DFT results

1. Immm Rb2PtS2(011) on Fm-3m Ar(111), fit 2: r2SCAN+rVV10 with HSE06 band edges valence offset (film less substrate) 7.65 eV, conduction offset (film less substrate) -0.355 eV
2. perovskite NdScO3 (100)/cubic Ge (110) interface: r2SCAN+rVV10 with HSE06 band edges (remark: 4f levels left out) valence offset (film less substrate) -3.84 eV, conduction offset (film less substrate) 1.60 eV
3. orthorhombic K2PtS2 (011)/tetragonal TlSe (110) interface: r2SCAN+rVV10 with HSE06 band edges valence offset (film less substrate) -0.0972 eV, conduction offset (film less substrate) 1.78 eV
4. perovskite GdScO3 (110)/hexagonal ZnO (10-10) interface: r2SCAN+rVV10 with HSE06 band edges (remark: 4f levels left out) valence offset (film less substrate) -1.02 eV, conduction offset (film less substrate) 2.74 eV